DFT results

Q: What does r2SCAN+rVV10 give for the etch step (*O)2Si(OH)2 + H2O(g) → (*O)Si(OH)3 + *OH (H2O breaking the Si-O back bond, with a neighbouring group of the surface as the proton's relay; once the site has reacted with 1 H2O) on amorphous SiO2 with 4.1 OH per nm² (at the Si that starts bonded to O at 1.61, O at 1.63, O at 1.63 and O at 1.63 Å, whose 1.63 Å bond breaks, 1.45 nm² cell) (remark: one patch of a glass that a learned potential made; one site of one small amorphous model; the surface is metastable, as it has a lower form)?
A: The vacuum-aligned HOMO level of the starting slab is -8.05 eV, the slab LUMO energy vs. vacuum before the reaction step is -1.75 eV and the outward dipole moment of the cell at the TS relative to the unreacted surface is -0.06 e Å.

Q: What does r2SCAN+rVV10 give for the etch step (*Si)SiH3 + H(g) → *Si• + SiH4(g) (H• breaking the last Si-Si back bond; once the site has reacted with 2 H2) on H-terminated Si(110) (one H per surface Si atom) (1.25 nm² supercell) (remark: its k-points omit Γ, so the gap may be too wide; may include the relief of strain in an etched pit)?
A: The highest occupied eigenvalue of the reacted slab, referenced to the vacuum level, with no gas-phase products present is -4.91 eV and the lowest unoccupied energy level of the slab relative to vacuum after the reaction step and removal of any gaseous product is -3.81 eV.